Simulation summary

* Ni3Cu [No. 44]: mTASK N(E) within ~0.2 eV of E_F 0.924 states/eV per atom, average Fermi velocity 3.009 10⁵ m/s, DOS spin polarization near E_F -71.39 %, maximum atom-resolved spin moment 0.720 μ_B
* Sc2Au3Ag(110) slab [No. 99], slab thickness = 9.9 Å: DFT (PBEsol) N(E) within ~0.2 eV of E_F 0.556 states/eV per atom
* LaAu3Al3(100) slab [No. 59], slab thickness = 8.8 Å: DFT (PBEsol) N(E) within ~0.2 eV of E_F 0.466 states/eV per atom
* BaTiH4(11-20) slab [No. 166], slab thickness = 8.6 Å: DFT (PBEsol) N(E) within ~0.2 eV of E_F 0.369 states/eV per atom
* CaMgCu [Pbcm], (100) surface, 11.4 Å film: DFT (PBEsol) (remark: doubtful) N(E) within ~0.2 eV of E_F 0.572 states/eV per atom
* Hf5Zn3 [P4/mmm], (110) surface, 6.8 Å film: r2SCAN meta-GGA N(E) within ~0.2 eV of E_F 0.812 states/eV per atom
* Ti3FeRh2(110) slab [No. 123], slab thickness = 8.2 Å: rMS-RPBEl N(E) within ~0.2 eV of E_F 0.791 states/eV per atom
* WPt8(001) slab [No. 139], slab thickness = 7.8 Å: WC N(E) within ~0.2 eV of E_F 1.164 states/eV per atom
* AgZn2Ga [No. 160]: DFT (PBEsol) N(E) within ~0.2 eV of E_F 0.275 states/eV per atom, average Fermi velocity 9.985 10⁵ m/s
* Hf3AuCu2Zn3 [No. 189]: optB88-vdW N(E) within ~0.2 eV of E_F 0.655 states/eV per atom
* HfPtGe(10-10) slab [No. 189], slab thickness = 17.4 Å: DFT (PBEsol) N(E) within ~0.2 eV of E_F 0.574 states/eV per atom
* Ni2BiS [No. 51], freestanding sheet, layer count 2: r2SCAN+rVV10 N(E) within ~0.2 eV of E_F 0.528 states/eV per atom
* HfPd4In3 [I4/mmm], (100) surface, 6.9 Å film: DFT (PBEsol) N(E) within ~0.2 eV of E_F 0.447 states/eV per atom
* Ta2WMo [P4mm], (110) surface, 4.5 Å film: DFT (PBEsol) N(E) within ~0.2 eV of E_F 1.267 states/eV per atom
* Ti2CrRh(110) slab [No. 123], slab thickness = 6.4 Å: DFT (PBEsol) N(E) within ~0.2 eV of E_F 1.093 states/eV per atom, DOS spin polarization near E_F -27.33 %, maximum atom-resolved spin moment 2.005 μ_B
* TaSnSSe3 [No. 6]: rVV10 N(E) within ~0.2 eV of E_F 0.386 states/eV per atom
* CaPd2GeSi(100) slab [No. 107], slab thickness = 4.2 Å: HSEsol+SOC (remark: doubtful) N(E) within ~0.2 eV of E_F 0.487 states/eV per atom
* RhCu5 [R32], (10-10) surface, 5.1 Å film: HSE06 hybrid DFT N(E) within ~0.2 eV of E_F 0.307 states/eV per atom
* Ir5CoAl4(110) slab [No. 123], slab thickness = 8.4 Å: DFT (PBEsol) N(E) within ~0.2 eV of E_F 0.714 states/eV per atom, DOS spin polarization near E_F -23.25 %, maximum atom-resolved spin moment 1.954 μ_B
* Mo5Pt4(110) slab [No. 139], slab thickness = 5.9 Å: DFT (PBEsol) N(E) within ~0.2 eV of E_F 0.960 states/eV per atom
* Y2CrMoCSi2 [No. 8]: HSE06 hybrid DFT N(E) within ~0.2 eV of E_F 0.182 states/eV per atom
* Hf2CrRh [P4/mmm], (110) surface, 4.5 Å film: r2SCAN meta-GGA N(E) within ~0.2 eV of E_F 0.750 states/eV per atom, DOS spin polarization near E_F -34.78 %, maximum atom-resolved spin moment 3.227 μ_B
* FeCo5Ga4 [No. 123]: HSE06 hybrid DFT N(E) within ~0.2 eV of E_F 0.299 states/eV per atom, DOS spin polarization near E_F -3.19 %, maximum atom-resolved spin moment 3.245 μ_B
* RuNi2Cu(110) slab [No. 123], slab thickness = 3.6 Å: DFT-LDA N(E) within ~0.2 eV of E_F 1.205 states/eV per atom
* NbMo(100) slab [No. 129], slab thickness = 4.5 Å: HSEsol N(E) within ~0.2 eV of E_F 0.852 states/eV per atom
* Ti6GaN, slab model of the (11-20) surface, approximately 12 Å thick, indexed in the unit cell of the ordered structure: optB88-vdW N(E) within ~0.2 eV of E_F 1.225 states/eV per atom
* RuRh4Pt4 [I4/mmm], (100) surface, 16.3 Å film: DFT (PBEsol) N(E) within ~0.2 eV of E_F 1.502 states/eV per atom
* Ag5Cu4(110) slab [No. 139], slab thickness = 8.0 Å: DFT (PBEsol) (remark: doubtful) N(E) within ~0.2 eV of E_F 0.326 states/eV per atom
* Pt6Cu5As(001) slab [No. 71], slab thickness = 5.9 Å: BEEF-vdW (remark: doubtful) N(E) within ~0.2 eV of E_F 0.492 states/eV per atom
* Au4Zn(10-11) slab [No. 166], slab thickness = 5.0 Å: r2SCAN meta-GGA N(E) within ~0.2 eV of E_F 0.280 states/eV per atom
* Mg2Sc3Cu(110) slab [No. 123], slab thickness = 6.9 Å: DFT-LDA (remark: doubtful) N(E) within ~0.2 eV of E_F 1.280 states/eV per atom
* Ba2TaO4(001) slab [No. 139], slab thickness = 13.3 Å: MGGAC N(E) within ~0.2 eV of E_F 0.324 states/eV per atom